{"formula": "GePb2O6", "sg": "C2, #5", "xc": "DFT (PBEsol)", "remark": "doubtful: the gap is so narrow that the bands may be inverted", "CBM effective mass [m_e]": 0.18}